r2SCAN gives Ba2WS5 in I4mm a theoretical band gap of 0.67 eV. r2SCAN predicts that KBe2TaO5 in R3m has a density of 5.64 g/cm³, an energy above competing phases of 120 meV/atom and a cohesive energy of 6.23 eV/atom.